First-principles data

When C<sub>i</sub> migration in trigonal Ta<sub>2</sub>N (space group P-31m) (C substituting for N and displacing it when at rest, top saddle along the 3D diffusion path, C bonded to 4 Ta, host N shifted off ideal lattice positions) is calculated with r²SCAN, the d<sub>min</sub>(C-Ta) is 1.94 Å, the distance from C to the nearest occupied ideal Ta lattice site is 1.52 Å, the d(C–nearest vacant N site) is 1.7 Å and the carbon hopping distance is 1.73 Å.
We ran HSE06 on r²SCAN geometries on SnO<sub>2</sub>:Se (P42/mnm, 4.17% of the Sn sublattice, [Se] = 1.1×10²¹ cm⁻³) (neutral dopants in a periodic supercell, undoped r2SCAN lattice parameters, without SOC) (remark: not checked against measurements) and found that its ΔE<sub>V</sub> on doping (host-core aligned) is 0.006 eV, its Bloch character retained by the valence band edge is 100 % and its projection of the VBM state onto Se is 0.0 %.
We ran r²SCAN-D4//ωB97X-D3(BJ) on the gas-phase oxidative addition Rh(MeCp) + GeH4 → RhH(GeH3)(MeCp) (remark: the same calculation in ωB97M-V missed its lab check on transition metals' reaction enthalpies; a species has a lower, rearranged form; a species has a lower isomer) and found that its enthalpy of reaction at 298 K is -205.7 kJ/mol.
We ran transition-state theory on r²SCAN+rVV10 on the reaction O-VOCl2* + H2O → O-VCl2(OH)2* (addition across a double bond; following O-H* + VOCl3 → O-VOCl2* + HCl; the grafted V is bonded to one O of the surface) on α-cristobalite SiO2(101) with 4.9 single silanols per nm² (1.63 nm² cell) (remark: not checked against measurements) and found that its log10 of the rate coefficient in s⁻¹ for crossing the barrier out of the adsorbed state at 300 °C is 3.0 and its log10 of the rate coefficient in s⁻¹ for crossing the barrier out of the adsorbed state at 400 °C is 4.2.